α-cristobalite SiO2(101) with 4.9 single silanols per nm², reaction O-VO(OiPr)2* + H → O-VO(OiPr)* + iPrOH (ligand's removal by a hydrogen atom; following O-H* + VO(OiPr)3 → O-VO(OiPr)2* + iPrOH; the grafted V is bonded to one O of the surface), 1.63 nm² cell by ωB97M-V//r²SCAN+rVV10 with a CCSD(T) cluster correction (remark: not checked against measurements) => barrier height referenced to the adsorbed state 0.38 eV, E_b,rev referenced to the adsorbed products 2.99 eV, overall reaction barrier, maximum energy rise from any state to a subsequent state, including product desorption 1.26 eV